crystal	symmetry	system	method	remark	result	measured
BeCd₂Zn₂Te₅	R3m, No. 160	-	HISS	-	calculated min. direct gap 2.225 eV; hole conductivity effective mass (directional harmonic mean) 0.318 mₑ	-
Cu₃In	I4/mmm, No. 139	-	RPA@r2SCAN	-	formation energy from the elements -0.02 eV/atom	-
PbGe8Si3	P3m1	at 4 GPa	DFT (LDA)	-	V/N 21.9 Å3/atom	-
Ti₂CN	P6₃/mmc, No. 194	-	DFT-r2SCAN	-	D(E) averaged from about 0.2 eV below to about 0.2 eV above EF 0.374 states/eV per atom	-
CdPbC₄N₄S₄	C2, No. 5	-	DFT-r2SCAN	doubtful: it relaxed to a cell whose proportions differ from the given one's by over 8%	V/N 20.2 Å3/atom	-
HfTaNi₄Si₄	Cmmm, No. 65	-	LAK	doubtful: it includes the strain energy of another functional's geometry	formation energy from the elements -0.54 eV/atom	-
Cu2GaScTe4	I-4	-	MACE-MPA-0 (machine-learned potential)	-	B0 45 GPa	-
YB₂	I4/mmm, No. 139	-	DFT-PBEsol	-	mass density 4.080 g/cm³; average nearest-neighbor distance ⟨dNN⟩ 1.878 angstrom; cell length a 3.682 angstrom; length of lattice vector c 6.635 angstrom; B-site bond distance averaged over the first neighbor shell 1.544 angstrom	YB2 (AlB2 type, P6/mmm): density 5.05 g/cm³ (calculated from lattice parameters)
ScBa₂TaO₆	Amm2, No. 38	-	SCAN	doubtful: it includes the strain energy of another functional's geometry	formation energy from the elements -3.49 eV/atom	-
InSnSb	P6₃mc, No. 186	-	mBEEF	-	V/N 29.3 Å3/atom	-
Li₂AlF₅	P4/mmm, No. 123	-	DFT-r2SCAN	-	electron band mass 0.72 mₑ	-
Ba3SrPt2I2	Pm	-	DFT-PBEsol	-	polycrystalline P-wave velocity 2.651 km/s; vt (polycrystal) 1.403 km/s; θD from the mean sound velocity 143.8 K	-